Calculated properties

1. RhBO3 (R-3c): r²SCAN mean on site force constant (Rh) 516 N/m, mean on site force constant (B) 606 N/m, mean on site force constant (O) 393 N/m